compound	symmetry	case	method	remark	cell spin magnetic moment [Bohr magnetons]	largest on-site spin moment [Bohr magnetons]
cubic K$_{3}$Bi	-	neutral vacancy on the bismuth sublattice (V$_{\mathrm{Bi}}$), supercell size: 32 atoms	DFT-PBEsol	-	0.991	0.030
YScN$_{2}$	Pmm2	neutral vacancy on the scandium sublattice (V$_{\mathrm{Sc}}$) (site 2 of 4), supercell size: 32 atoms	mBEEF	doubtful: the moment doesn't fit the electron count, so bands are partly filled on this k-mesh	2.315	0.295
Ga$_{7}$As$_{2}$Sb$_{5}$	Cm	neutral antisite antimony on the gallium sublattice (Sb$_{\mathrm{Ga}}$) (site 6 of 7), supercell size: 42 atoms	DFT-r2SCAN	doubtful	0.125	0.024
SrLaAgS2Te	Cmcm	neutral S-on-Ag antisite, 36-atom cell	DFT-HSE06	doubtful	0.000	0.000